First-principles data

* interface between Ga0.9Si0.1O1.13N0.28 and GaN: r²SCAN with hybrid band edges (remark: a learned potential made the glass; this method failed a lab check: barrier for electrons) electron barrier 0.417 eV